InSn (space group C222); AM05; DOS near EF (about ±0.2 eV) 0.500 states/eV per atom
MgMnTe2 (space group P-4m2), +2.4% uniaxial strain along [001]; r²SCAN; maximum atom-resolved spin moment 4.369 μ_B
MoCr2Si6 (space group C222), -0.5% biaxial strain in the (001) plane; PBE; longest center-to-vertex distance in the Mo coordination polyhedron 2.583 angstrom; relative change in the (001) interplanar spacing 0.274 %
Ti3CN2 (space group Immm); SCAN; DOS near EF (about ±0.2 eV) 0.339 states/eV per atom